| crystal | space group | case | theory | remark | result | experiment |
|---|---|---|---|---|---|---|
| Ca₃MnCuO₅ | No. 44 | - | MS1 | - | enthalpy of formation -2.3 eV per atom | - |
| YPdAl₂ | No. 63 | - | DFT-PBEsol | without LO-TO splitting | highest Γ-point phonon frequency 345 cm-1 | - |
| ZnFeP2O7 | P1 | - | DFT-PBEsol | - | transverse sound velocity vt of the polycrystalline aggregate 3.203 km s⁻¹; Debye temperature (elastic) 474.6 K | - |
| Y₂CBr₂ | No. 166 | +2.4% shear deformation between [112̄0] and [0001] | rVV10 | - | wavenumber of the lowest-lying optical phonon at the Brillouin zone centre (negative if imaginary) 74.91 cm-1 | - |
| VFe₄AlPb₂ | No. 166 | - | DFT-PBEsol | - | wavenumber of the lowest-lying optical phonon at the Brillouin zone centre (negative if imaginary) 83.77 cm-1 | - |
| ZnBe₄SSe₄ | No. 119 | - | DFT (LDA) | - | calculated Eg 2.3 eV | - |
| Hf₃AuCu₂ | No. 123 | - | WC | - | density of states within about 0.2 eV of the Fermi energy 1.154 states/eV per atom | - |
| La₂RuCuZn₄ | No. 38 | - | DFT-PBEsol | - | atomic volume 19 Å³ per atom | - |
| chalcopyrite silver indium ditelluride | - | under 2 GPa | HISS | - | calculated minimum direct band gap 1.490 eV | AgInTe2 (I-42d) at ambient pressure: smallest direct gap 1.12 eV (300 K, absorption) |
| Pd₄Ge | No. 10 | - | HISS | - | calculated Eg 0.0 eV | - |
| Ta₃CN₂ | No. 38 | - | DFT-r2SCAN | - | density of states within about 0.2 eV of the Fermi energy 0.208 states/eV per atom; free-carrier plasma energy averaged over all directions 3.743 eV; product of resistivity and electron mean free path, averaged over directions 20.14 10⁻¹⁶ Ω m² | - |
| Mg₃Te₂S | No. 9 | under 1.5 GPa | DFT (LDA) | - | average ε∞ 5.316; static refractive index n(0) averaged over directions 2.306 | - |